Task: estimate the rev-vdW-DF2 result for Si2H6* → SiH3SiH2* + H* on the Si-terminated tetragonal MoSi2(112) surface with 1.8 C6H6/nm² preadsorbed (in-plane cell area 1.65 nm²) (remark: not checked against measurements; an adsorbed state may be short-lived).
Answer: ΔE of reaction with adsorbates at infinite separation -0.72 eV

Q: What does RPBE//r2SCAN+rVV10 give for the reaction O-Si(SiCl3)Cl2* + H2O → O-SiCl2(OH)* + SiHCl3 (co-reactant's ligand exchange; following O-H* + Si2Cl6 → O-Si(SiCl3)Cl2* + HCl; the grafted Si is bonded to one O of the surface; SiCl3 = trichlorosilyl) on α-cristobalite SiO2(101) with 4.9 single silanols per nm² (1.63 nm² cell) (remark: not checked against measurements; other bonds change too)?
A: The E_rxn (non-interacting reactants to non-interacting products) is -1.16 eV, the net energy change for adsorption plus surface reaction, starting from separated reactants and excluding product desorption is -0.90 eV and the gaseous product desorption energy is -0.26 eV.

Task: estimate the HSE06-D3(BJ)//r2SCAN+rVV10 result for the reaction O-H* + Hf(NMe2)4 → O-Hf(NMe2)3* + HNMe2 (first ligand exchange) on hydroxylated rutile SnO2(110) with 4.7 terminal and 4.7 bridging OH groups per nm² (A = 1.29 nm² per surface cell) (remark: not checked against measurements; a structure isn't fully relaxed; charge probably enters the slab's conduction band, so it's sensitive to the k-mesh and method; sensitive to the slab's thickness).
Answer: E_rxn at the most stable site found (separated products vs. separated reactants) -2.00 eV

Task: estimate the RPBE//r2SCAN+rVV10 result for the etch step *AlF2 + *O + HF(g) + H2O(g) → *AlF2-F + *O-H + H2O(g) (HF splitting its H-F bond over AlF2 and O, with H2O as the proton's relay) on fluorinated alpha-phase Al2O3(0001) carrying 5.1 on-top F and 5.1 bridging F per nm² (simulation cell of 1.37 nm²) (remark: not checked against measurements; other bonds change too; the product isn't quite the equation's).
Answer: E_rxn (non-interacting products minus non-interacting reactants) 0.06 eV and energy of reaction from infinitely separated reactants to surface-bound products prior to desorption -0.49 eV

Q: What does rev-vdW-DF2 give for TiF4* + SiH3* → TiF3* + SiH3F* on Ti5Si3(0001) (Si/Ti termination) (remark: this method puts whole depositions too far uphill; the program warned about an electronic state)?
A: The ΔE of reaction with adsorbates at infinite separation is -0.19 eV.

Task: estimate the PBE0-D3(BJ) on r2SCAN+rVV10 geometries result for the reaction La-O + CH3OH → La-OCH3 + H-O of one molecule with one La-O bond in LaAlO3 glass (avg. over 3 typical bond sites) (remark: the same calculation in r2SCAN+rVV10 missed its lab check on reaction energies; a learned potential made the glass; the search is unsure in glasses with a metal; many such bonds gave no path; at some sites the attacked bond doesn't fully break; at some sites it includes a lasting rearrangement of the glass).
Answer: E(product) − E(empty glass) − E(free molecule) 1.54 eV

Q: What does RPBE//rev-vdW-DF2 give for the dissociation of adsorbed CH3C(CH3)CH3 into adsorbed CH3C(CH2)CH3 and H on the Hf/N-terminated HfN(100) surface (remark: not checked against measurements)?
A: The ΔE of reaction with adsorbates at infinite separation is 0.25 eV.

Task: estimate the HSE06-D3(BJ)//r2SCAN+rVV10 result for the etch step (*N)(*O)2SiF + HCl(g) → (*N)(*O)SiClF + *OH (HCl breaking the Si-O back bond) on amorphous Si2N2O surface with 1.7 NH2/nm², 3.4 OH/nm² and 3.4 NH/nm² (reacting Si (pre-reaction bonds Si–F 1.59, Si–O 1.62/1.62, Si–N 1.70 Å), 1.62 Å bond broken, 1.18 nm² slab cell) (remark: not checked against measurements; its edge-sharing tetrahedra may be unusually reactive; one patch of a glass that a learned potential made; one site of one small amorphous model; the surface is metastable, as it has a lower form).
Answer: reaction energy ΔEr (product relative to isolated reactants) 0.17 eV

Task: estimate the optB88-vdW//rev-vdW-DF2 result for the reaction CHNH* → CH* + NH* on Al/Cu-terminated θ-CuAl2(101) (remark: not checked against measurements).
Answer: ΔE of reaction with adsorbates at infinite separation -0.53 eV

Task: estimate the r2SCAN+rVV10 result for the reaction C2H5* + H* → C2H6(g) (recombinative desorption) at an adatom and the nearest rest atom (N-C2H5 and Al-H) on AlN(0001)-2x2 (N adatoms, otherwise H-covered) (A = 1.00 nm² per surface cell) (remark: not checked against measurements).
Answer: ΔE_rxn (separated products) 1.88 eV, reaction energy to the adsorbed products, before desorption 1.43 eV and product desorption energy 0.45 eV

Task: estimate the r2SCAN+rVV10 result for the reaction Se-Se + H2O → Se-OH + H-Se of one molecule with one Se-Se bond in As2Se3 glass (single Se–Se bond (2.36 Å) chosen for a low TS energy, attacked Se with 1 Se and 1 As neighbours, leaving Se with 1 Se and 1 As neighbours at an angle of 99° to the bond) (remark: this method missed its lab check on reaction energies; a learned potential made the glass).
Answer: E(product) − E(empty glass) − E(free molecule) 1.02 eV

Q: What does r2SCAN+rVV10//rev-vdW-DF2 give for the loss of one H atom from adsorbed CH3OH to the Ru(0001) surface, leaving CH3O* and H*, at a CO precoverage of 5.9 per nm² (in-plane cell area 1.02 nm²) (remark: not checked against measurements)?
A: The ΔE of reaction with adsorbates at infinite separation is -0.53 eV.

Task: estimate the RPBE//rev-vdW-DF2 result for the NiSi(010) surface step SiHF(ad) → SiF(ad) + H(ad) (Ni/Si-terminated, cell edges b < a < c) (remark: not checked against measurements).
Answer: ΔE of reaction with adsorbates at infinite separation -0.31 eV

Q: What does HSE06-D3(BJ)//r2SCAN+rVV10 give for the ligand transfer F* + HCl → Cl* + HF, which hands Cl to the added Ga atom (originally bonded to 6 F) on GaF3(01-12) with a single extra GaF3 formula unit (surface area of 2.01 nm² per cell) (remark: not checked against measurements; a surface atom is also pulled from its site; the product has a lower form)?
A: The energy of the separated products relative to the separated reactants is -0.18 eV and the E_des of the gaseous product is 1.26 eV.

Q: What does r2SCAN+rVV10 give for the reaction I* + H* → HI(g) (recombinative desorption) at the two atoms of one dimer (Si-I and Ge-H) on otherwise H-covered Si(001)-2×1 (2.36 nm² cell) (remark: not checked against measurements)?
A: The ΔE_rxn (separated products) is 2.81 eV, the reaction energy to the adsorbed products, before desorption is 2.34 eV and the product desorption energy is 0.47 eV.

Q: What does rev-vdW-DF2 give for the conversion of adsorbed CH3C(CH2)O and adsorbed oxygen into adsorbed CH3C(CH)O and adsorbed OH on W(110) (remark: not checked against measurements)?
A: The ΔE of reaction with adsorbates at infinite separation is 0.71 eV.

Q: What does RPBE//rev-vdW-DF2 give for Ta(CH3)2(NH)Cl* → Ta(CH3)2Cl* + NH* on TaN(10-11) (ε phase, N-term.) (remark: this method puts whole depositions too far uphill)?
A: The ΔE of reaction with adsorbates at infinite separation is 0.35 eV.

Q: What does RPBE//r2SCAN+rVV10 give for the reaction NH* → N* + H* (decomposition of an adsorbed fragment; the group's H moves to a surface Ge atom that is bonded to its site) bridging neighbouring atoms of two dimers in one row (Ge and Ge) on otherwise bare Ge(001)-(2×1) (A = 2.56 nm² per surface cell) (remark: not checked against measurements; the surface rearranged as it relaxed)?
A: The reaction energy (ΔE_rxn) is 1.03 eV.

Q: What does rev-vdW-DF2 on r2SCAN+rVV10 geometries give for the reaction Nb-O + HBr → Nb-Br + H-O of one molecule with one Nb-O bond in Nb2O5 glass (for one 3.39 Å Nb–O bond chosen for its low-energy transition state, attacked Nb coordinated by 5 O, leaving O by 2 Nb, Nb–O–Nb angles 113° and 134° to that bond) (remark: the same calculation in r2SCAN+rVV10 missed its lab check on reaction energies; a learned potential made the glass; other bonds change too; the search is unsure in glasses with a metal; the molecule falls apart with no barrier; the attacked bond doesn't fully break; counted from a lower form of the glass)?
A: The E(product) − E(empty glass) − E(free molecule) is -0.80 eV.

Q: What does rev-vdW-DF2 on r2SCAN+rVV10 geometries give for the reaction Na-O + NH3 → Na-NH2 + H-O of one molecule with one Na-O bond in Na2Si2O5 glass (attack at Na in 5-fold O coordination, breaking a typical 2.28 Å bond to O, which has 1 Si and 3 Na nearest neighbors and bond angles of 86°, 99° and 134° with that bond) (remark: the same calculation in r2SCAN+rVV10 missed its lab check on reaction energies; a learned potential made the glass; other bonds change too; the search is unsure in glasses with a metal; includes a lasting rearrangement of the glass)?
A: The E(product) − E(empty glass) − E(free molecule) is 1.71 eV.

Task: estimate the RPBE//r2SCAN+rVV10 result for the etch step (*C)2(*CH)CH + Cl(g) → (*C)2(*CH)C• + HCl(g) (Cl• taking H) on diamond(100)(2×1) with each dimer atom capped by one H (surface area of 1.01 nm² per cell) (remark: not checked against measurements; without the halogen atom's spin-orbit coupling).
Answer: energy of the separated products relative to the separated reactants -0.05 eV

Q: What does r2SCAN+rVV10//rev-vdW-DF2 give for the reaction Al(CH3)3* → Al(CH3)2* + CH3* on Al/Ni-terminated NiAl(110) precovered with 3.0 (EtCp) per nm² (in-plane cell area 1.64 nm²) (remark: this method puts whole depositions too far uphill; it may split as it lands)?
A: The ΔE of reaction with adsorbates at infinite separation is 0.66 eV.

Task: estimate the RPBE//rev-vdW-DF2 result for the reaction CH2NH2* → CH2NH* + H* on Al-terminated D023-ZrAl3(110) (remark: not checked against measurements).
Answer: ΔE of reaction with adsorbates at infinite separation 0.49 eV

Q: What does rev-vdW-DF2//r2SCAN+rVV10 give for the reaction NMe2* → NMe* + CH3* (ligand's decomposition on a metal; following HNMe2 → NMe2* + H) on Pt(111) surface, no adsorbates or surface termination groups (A = 1.07 nm² per surface cell) (remark: not checked against measurements; its electronic state is in doubt; the initial surface has a lower form)?
A: The reaction energy (ΔE_rxn) is -0.31 eV and the reaction energy to the product at the most stable site found is -0.71 eV.

Task: estimate the RPBE//rev-vdW-DF2 result for the elementary step CHC(C)O* + * → CCO* + CH* on Ir(100) (remark: not checked against measurements).
Answer: ΔE of reaction with adsorbates at infinite separation -0.99 eV

Q: What does PBE0-D3(BJ) on r2SCAN+rVV10 geometries give for the reaction Si-O + H2S → Si-SH + H-O of one molecule with one Si-O bond in phosphosilicate glass with one P to eight Si (modelled as Si32P4O74) (at one 1.63 Å bond picked for a low transition state, with the attacked Si bonded to 4 O, and the leaving O to 2 Si at an angle of 127° to the bond) (remark: the same calculation in r2SCAN+rVV10 missed its lab check on reaction energies; the glass is a bond-switching model)?
A: The E(product) − E(empty glass) − E(free molecule) is 0.43 eV.

Q: What does r2SCAN+rVV10 give for the reaction SiH2Cl2(g) → SiH2Cl* + Cl* (dissociative adsorption; SiH2Cl goes to the N atom and Cl to the In atom) at two bonded surface atoms (bare In and bare N) on clean InN(10-10) (1.61 nm² cell) (remark: not checked against measurements)?
A: The ΔE_rxn from the separated reactants to the product is -3.28 eV.

Q: What does r2SCAN+rVV10 give for the reaction In-O + CH3OH → In-OCH3 + H-O of one molecule with one In-O bond in amorphous In2O3 (at one 2.24 Å bond picked for a low transition state, with the attacked In bonded to 5 O, and the leaving O to 4 In at angles of 97°, 101° and 135° to the bond) (remark: this method missed its lab check on reaction energies; a learned potential made the glass; other bonds change too; the search is unsure in glasses with a metal; the molecule falls apart with no barrier)?
A: The E(product) − E(empty glass) − E(free molecule) is 1.64 eV.

Task: estimate the optB88-vdW//rev-vdW-DF2 result for SiF2N(CH3)2_ads → SiFN(CH3)2_ads + F_ads on silicon-terminated Mo5Si3(110) (remark: not checked against measurements).
Answer: ΔE of reaction with adsorbates at infinite separation 0.49 eV

Q: What does rev-vdW-DF2 give for the loss of one H atom from adsorbed NH3 to the Mo(110) surface, leaving NH2* and H*, at a PF3 precoverage of 3.6 per nm² (in-plane cell area 1.12 nm²) (remark: not checked against measurements)?
A: The ΔE of reaction with adsorbates at infinite separation is -0.63 eV.

Q: What does RPBE//rev-vdW-DF2 give for the reaction RuCp2* → Ru(cyclo[CCHCHCHCH])(Cp)* + H* on Al/Ru-terminated RuAl(110) (remark: this method puts whole depositions too far uphill; an adsorbate's ring lies on the surface, and has nearly left its metal)?
A: The ΔE of reaction with adsorbates at infinite separation is -1.08 eV.

Q: What does RPBE//rev-vdW-DF2 give for the reaction CuI* + Zn* → ZnI* + Cu* on Cu(111) (remark: this method puts whole depositions too far uphill; an adsorbate has partly split)?
A: The ΔE of reaction with adsorbates at infinite separation is 0.09 eV.